## a-Si₃N₄ with 4.3 NH₂/nm² and 4.3 NH/nm², reaction [C4H11O3Si]* + Mo(CO)6 → [C4H11O3Si]Mo(CO)5* + CO at a full inhibitor layer of butyltrihydroxysilane (bound by Si(nBu)(OH)3 + NH2* → SiC4H11O3* + NH3; 3.4 per nm²), less one molecule per cell,, 1.16 nm² supercell
HSE06-D3(BJ)//r2SCAN+rVV10 results
remark: not checked against measurements; an unconfirmed saddle; its edge-sharing tetrahedra may be unusually reactive; one patch of a glass that a learned potential made; the reference layer relaxed to a lower form; the slab has a lower form
transition-state energy referenced to the reactants at infinite separation: 0.66 eV
barrier height measured from the adsorbed state: 1.53 eV